Simulation summary

- Ag2InGaS4 in #82, silicon incorporated on the gallium sublattice (Si_Ga): r2SCAN with HSE06 band edges transition level above valence band (+1/0) 1.80 eV, transition level below conduction band (+1/0) 0.03 eV
- m-HfO2, copper-lanthanum pair (Cu_i–La_Hf): HSE06 transition level above valence band (+2/+1) 0.93 eV, transition level below conduction band (+2/+1) 4.76 eV, transition level above valence band (+1/0) 2.61 eV, transition level below conduction band (+1/0) 3.08 eV, transition level above valence band (0/-2) 5.00 eV, transition level below conduction band (0/-2) 0.69 eV